First-principles data

crystal & symmetry & system & functional & remark & mean electron effective mass [electron masses] & experiment \\
\hline
thortveitite-type indium disilicate & - & in the Y$_2$Si$_2$O$_7$ lattice & GGA-PBEsol & - & 0.32 & - \\
delafossite CuRhO$_2$ & - & +1.6% [1$\bar{1}$00] uniaxial strain, lateral dimensions fixed & GGA-PBEsol & doubtful & 0.53 & - \\
YLuTa$_2$O$_8$ & #5 & +3% uniaxial strain parallel to [010] & GGA-PBEsol & - & 1.42 & - \\
NaLi$_2$Bi$_3$S$_6$ & #12 & +3% biaxial strain in (010), no Poisson relaxation & GGA-PBE & - & 0.26 & - \\
HfZrS$_4$ & #164 & -1.6% uniaxial strain parallel to [1$\bar{1}$00] & PBE+D3(BJ) & - & 0.52 & - \\
Pb$_2$MgS$_2$Se & #156 & - & GGA-PBE & - & 0.27 & - \\
Pb$_3$MgSnS$_5$ & #107 & - & GGA-PBEsol & - & 0.23 & - \\
Hf$_3$ZrS$_8$ & #12 & - & PBE+D3(BJ) & doubtful & 0.55 & - \\
In2Al5Sb7 & I-4m2 & - & GGA-PBEsol & - & 0.06 & - \\
NaFeS2O8 & C2/m & - & GGA-PBE & doubtful & 2.73 & - \\
orthorhombic ordered PbS0.25Se0.25Te0.5 & #25 & (001) biaxial strain, ε = -0.8% & optB86b-vdW & doubtful: the result may have an error that comes from the set-up or the analysis & 0.15 & - \\
GeSiO$_4$ & #9 & +2% biaxial strain in (100), no Poisson relaxation & r2SCAN meta-GGA & - & 0.52 & - \\
TlInI$_2$ & #123 & - & DFT-LDA & - & 0.26 & - \\
YIn$_2$Al$_2$N$_5$ & #8 & +2% uniaxial strain parallel to [010] & GGA-PBE & - & 0.22 & - \\
Si$_6$GeC$_5$ & #157 & +2% biaxial strain in (0001), no Poisson relaxation & GGA-PBE & - & 0.33 & - \\
Ag$_4$SSe & #38 & - & PW91 & - & 0.28 & - \\
wurtzite AlN & P63mc & -2% uniaxial strain along [0001] & GGA-PBE & - & 0.30 & - \\
rhombohedral barium titanate & #160 & -1.6% uniaxial strain parallel to [0001] & GLLB-SC & - & 1.08 & BaTiO3 (P4mm): electron mass 6.5 m_e (n-type) \\
MgCdZn$_2$S$_4$ & #6 & - & GLLB-SC & - & 0.22 & - \\
Ga2Al2SnO8 & C2/m & +2% uniaxial strain along [001] & mBJ & - & 0.43 & - \\
YSc5GaN7 & Cm & - & GGA-PBEsol & doubtful: the gap is so narrow that the bands may be inverted & 0.24 & - \\
rutile tin dioxide & #136 & +2% biaxial strain in (001), no Poisson relaxation & GLLB-SC & - & 0.22 & unstrained SnO2 (P42/mnm): electron mass 0.3 m_e (density-of-states) \\
GaAl$_5$N$_3$P$_3$ & #8 & under biaxial strain of +1% in the (001) plane & GGA-PBEsol & - & 0.24 & - \\
magnesium metasilicate & #155 & +2.4% [1$\bar{1}$00] uniaxial strain, lateral dimensions fixed & GGA-PBE & - & 0.37 & - \\